r²SCAN+rVV10 gives the band of the scissor of CH2 bonded to two C (mixed with the antisymmetric deformation of CH3 bonded to C; one mode per cell) at the reacting site after the step O-H* + Si(nPr)Cl3 → O-Si(nPr)Cl2* + HCl on amorphous SiO2 surface with 4.1 OH groups per nm² (simulation cell of 1.5 nm²) (remark: one small patch, and a learned potential made the glass; the product may have lower forms) a proportion of the band due to the named motion of 72 %.
LDA predicts that anatase TiO2 with 1 P for Ti and 1 N for O in 8 formula units (lowest arrangement found, stress-free, space group P1, the ideal anatase cell's axes a ≤ b) (remark: the same calculation in PBEsol on the r2SCAN+rVV10 structure missed its lab check) has an ε∞ along a of 6.67, an electronic dielectric constant ε∞ along b of 5.96 and a c-axis electronic dielectric constant of 5.88.
HSE06 gives Li on Ga's site in β-Ga2O3 in C2/m (in its lowest form at each charge) (remark: the supercell may bias an open shell's anisotropy; not checked against measurements) a (0/-1) charge transition level above the VBM at -1.5% hydrostatic volume change of 1.334 eV, a (0/-1) charge transition level above the VBM at +1.5% hydrostatic volume change of 1.373 eV, a thermodynamic transition level ε(0/-1) relative to the valence band maximum under -2% biaxial strain in the (001) plane of 1.271 eV, a thermodynamic transition level ε(0/-1) relative to the valence band maximum under +2% biaxial strain in the (001) plane of 1.371 eV, an ε(0/-1) − E_VBM under [100] uniaxial stress at -1% strain of 1.321 eV and an ε(0/-1) − E_VBM under [100] uniaxial stress at +1% strain of 1.387 eV.
HSE06 predicts that the H–Mg complex (H_i–Mg_Al) in alpha-Al2O3 (charge -1, spin 1/2, about C3 symmetry, nucleus: Al with 6 O at 1.86 to 1.98 Å, 3.66 Å from the atom with the most spin, mean of 3 alike) (remark: this charge is never the stable one) has an aluminum-27 nuclear quadrupole coupling eQV_zz/h of 2.08 MHz, a nuclear quadrupole coupling asymmetry η of 0.58, a spin density integrated over the atom's Voronoi cell of 0.002 electrons, an integrated s spin density inside the atomic PAW sphere of 0.001 electrons and a PAW-sphere p spin population of the atom of 0.001 electrons.
RPBE predicts that 4-atom Rh nucleus on a Pt(111) substrate (most favorable adsorption geometry found, cluster unreacted with the surface) (remark: the same calculation in r2SCAN+rVV10 missed its lab check) has an Eb/n relative to isolated adatoms (positive = attractive) of 0.46 eV, an energy required to detach a single atom from the cluster onto the bare surface as an isolated adatom of 0.62 eV, a formation energy per metal atom (reference: bulk metal) of 0.92 eV, an energy released per atom on forming the adsorbed cluster from free gas-phase atoms (positive if exothermic) of 4.06 eV and a splitting energy into 2-atom + 2-atom adsorbed clusters of 0.79 eV.
r²SCAN gives wurtzite GaN alloyed with Ca and Si at 8.33% and 8.33% of the cation sites, respectively (zero stress, one Ga40Ca4Si4N48 SQS supercell, best unconstrained minimum-energy path found for switching 48 f.u.) (remark: not checked against measurements) a ferroelectric switching barrier of 91.3 meV per formula unit.
rev-vdW-DF2 gives the reaction Al(CH3)3* → Al(CH3)2* + CH3* on Al/Ni-terminated NiAl(110) precovered with 7.5 Cl per nm² (A = 0.94 nm²) (remark: this method missed its lab check on clean surfaces' barriers; it binds differently on the clean surface) a transition-state energy relative to that on the clean surface, both referenced to the gas phase of 0.83 eV.
r²SCAN with half a core hole gives an O atom (neighbours Ga at 1.81 Å (which has 4 O), Zn at 1.92 Å (4 O), Zn at 1.95 Å (4 O)) in amorphous multicomponent oxide with In, Ga and Zn cations in a mole ratio of 1:1:4 (sample 4, generated by quenching, no defect introduced, smeared by 1 eV, energy axis anchored to the peak position measured for ZnO) (remark: not checked against measurements; a learned potential made the glass) an oxygen K-edge photoabsorption cross section at peak 1 of 2 of 1.26 Mb and a cross section at the 2nd of 2 maxima in the O K-edge NEXAFS of 0.44 Mb.